Computed values

With DFT-r2SCAN, we obtain for a (010)-oriented surface of O1 P1 Ta1 (No. 14) (5.7 Å film) a computed smallest direct gap of 0.421 eV.
Calculations on Mo1 S1 Se4 Te3 W3 (No. 6) with PBE+D3(BJ) yield a formation energy of -0.43 eV per atom.
With WC, we obtain for Ge7C (P-43m) (remark: doubtful: it includes the strain energy of another functional's geometry) a formation energy of 0.31 eV per atom.
Calculations on a (10-10)-oriented surface of hexagonal cadmium telluride (4.0 Å film) with HSE06@PBE yield an ionization potential of 5.82 eV. In the lab, CdTe (phase not stated) shows an ionisation energy of 5.78 eV (photothreshold).
Calculations on SnSSe (P3m1) with optB88-vdW yield a volume of 25.6 Å³ per atom.
Calculations on Ga1 In1 P1 Sb1 (No. 6) with DFT-PBEsol yield a lattice constant a of 6.018 Å, a lattice constant b of 4.205 Å and a lattice constant c of 8.477 Å.
Calculations on TiIn3O6 (R3) with RPBE (remark: doubtful: it includes the strain energy of another functional's geometry) yield an energy of mixing from In2O3 and Ti2O3 in the R-3c structure of 34.15 meV/atom.
With DFT (LDA), we obtain for an Ag dopant on a Pt site (AgPt) in PtAl2 (platinum dialuminide) (No. 139) (under +1% of biaxial strain in the (001) plane, 1 in 8) (remark: doubtful: it includes the strain energy of another functional's geometry) a substitution energy of 2.31 eV.
With MACE-MPA-0 (machine-learned potential), we obtain for a neutral Pt vacancy (VPt) in As2 Ba1 Pt2 Sr1 (No. 164) (24-atom cell, from the pure elements) a formation energy of 1.11 eV.
With DFT (LDA), we obtain for a sheet of ScGe2SbS5 (P3m1) (1 layer) (remark: doubtful: it includes the strain energy of another functional's geometry) a formation energy of -0.77 eV per atom.
With DFT-PBE, we obtain for a neutral Ge vacancy (VGe) (site 4 of 5) in Ge5 Si3 (No. 1) (32-atom cell, Si-rich) (remark: doubtful: it includes the strain energy of another functional's geometry) a formation energy of 2.67 eV.
With PBE+D3(BJ), we obtain for an In dopant on a Zr site (InZr) in ZrSe2 (zirconium diselenide) (No. 164) (under +1% of biaxial strain in the (0001) plane, 25% In) a lattice constant a of 3.776 Å, a lattice constant c of 5.945 Å, a mean distance from the doped site to its 6 nearest neighbours of 2.761 Å and a change in volume per atom of -1.126 %.
With r2SCAN+rVV10, we obtain for zircon-type LuVO4 (I41/amd) a formation energy of -3.29 eV per atom.
With DFT-PBE, we obtain for marcasite-type nickel diarsenide (remark: doubtful) a density of states within about 0.2 eV of the Fermi level of 0.395 states/eV per atom.
With DFT (LDA), we obtain for a two-dimensional crystal of In2 S1 Se1 (No. 6) (1 layer) an electron affinity of 4.58 eV.
Calculations on a Sb dopant on a Si site (SbSi) in 3C-silicon carbide (1 in 16) with DFT-r2SCAN yield a computed widest gap near the Fermi level of 1.708 eV and a computed gap between filled and empty levels of 0.000 eV. Experiment gives undoped SiC (β, sphalerite, F-43m) a band gap of 2.3 eV (298 K).
Calculations on As5 In6 P1 (No. 6) with PET-MAD-S 1.6 (machine-learned potential) yield a volume of 27.9 Å³ per atom.
Calculations on Hf3 S2 Se2 Te4 Zr1 (No. 8) with MACE-MPA-0 (machine-learned potential) (remark: doubtful: it includes the strain energy of another functional's geometry) yield an energy of mixing from Hf3ZrSe4Te4 and Hf3ZrS4Te4 in the Cm structure of -2.055 meV/atom.
Calculations on Li4MgHg2Ge (R3m) with vdW-DF yield a density of states within about 0.2 eV of the Fermi level of 0.236 states/eV per atom.
Calculations on a neutral H interstitial defect (H_{i}) in Au1 La1 (No. 63) (under -0.5% of biaxial strain in the (001) plane, 24-atom cell, La-rich) with DFT-r2SCAN yield a formation energy of -0.48 eV.
With DFT-r2SCAN, we obtain for a film with its surfaces parallel to the (001) planes of CaMoO4 (calcium molybdate) (about 8 Å thick, with Se for the outermost O) an electron affinity of 4.84 eV.
Calculations on a (010)-oriented surface of ZrP2 (zirconium diphosphide) (No. 62) (3.5 Å film) with DFT-PBEsol yield a work function of 4.48 eV.
With rVV10, we obtain for a neutral Zn vacancy (VZn) in a sheet of ZnIn2S4 (indium zinc sulfide) (28-atom cell) (remark: doubtful: the moment doesn't fit the electron count, so bands are partly filled on this k-mesh) a net spin moment of the cell of 1.882 μB and a largest spin moment on one atom of 0.370 μB.
Calculations on a neutral Sb vacancy in BaSb2O6 (P-31m) (27-atom cell) with DFT-PBEsol yield a mean outward shift of the defect site's first shell of neighbours of 0.193 Å and a largest shift of a host atom of 0.285 Å.
Calculations on the (11-20) surface of HfTiN2 (P-6m2) (6.1 Å film) with DFT-PBEsol yield a density of states within about 0.2 eV of the Fermi level of 0.649 states/eV per atom.
Calculations on a two-dimensional crystal of C1 O2 V2 (No. 119) (3 layers) with DFT (LDA) yield a work function of 5.64 eV.
Calculations on a two-dimensional crystal of Mo1 O6 W1 (No. 26) (3 layers) with RPBE yield a computed band gap of 0.21 eV.
With PBE+D3(BJ), we obtain for a two-dimensional crystal of InS (indium monosulfide) (No. 160) (1 layer) an ionization potential of 6.41 eV.
Calculations on a (10-10)-oriented surface of Pt1 Se1 Te1 (No. 164) (13.6 Å film) with DFT-PBE (remark: doubtful: it includes the strain energy of another functional's geometry) yield a surface energy of 0.52 J/m².
With PBE+D3(BJ), we obtain for Mo1 S1 Se3 W1 (No. 31) a volume of 19.2 Å³ per atom.
With DFT-PBE, we obtain for a Mg dopant on an In site (MgIn) in Ag1 In1 Se4 Zn2 (No. 1) (1 in 4) a computed widest gap near the Fermi level of 0.218 eV and a computed gap between filled and empty levels of 0.000 eV.
Calculations on Fe1 Mn3 (No. 221) with PET-OMat-S (machine-learned potential) yield an elastic Debye temperature of 467.3 K.